First-principles data

RPBE ΔSCF on r2SCAN+rVV10 geometries run on Mo(110) (clean surface), surface Mo atom (bonded to 10 Mo, and to C of the adsorbate; level with the adsorbate-free surface's top heavy atom; one of 3 alike) beside intact adsorbed Mo(C6H6)2, coverage 0.89 per nm² (remark: its lab check passed, but had no case like this; partly dissociated, with a bond stretched by over 18%) finished: Mo 3d5/2 binding energy (referenced to the Fermi level, calibrated to one measured line) = 227.76 eV, Mo 3d5/2 core-level shift with respect to the substrate line = -0.14 eV